Calculated properties

Compound & Symmetry & Theory & Energy of mixing from Rb2CdCl2Br2 and K2CdCl2Br2 in the I4/mmm structure [meV/atom] \\
\hline
KRbCdCl2Br2 & Cmcm & MS1 & 1.426 \\